With rVV10, we obtain for a two-dimensional (2D) nanosheet of rhombohedral TiSTe (R3̄m) (2-layer stack) a DOS within ~0.2 eV of EF of 0.615 states/eV per atom.